Calculated properties

Formula; Space group; Method; Remark; Ag2HgGeSSe3–Na2HgGeSSe3 mixing energy (Cm endmembers as reference) [meV/atom]
NaAgHgGeSSe3; P1; HSE06; doubtful: the cell and its end members may not have kept one structure; 1.737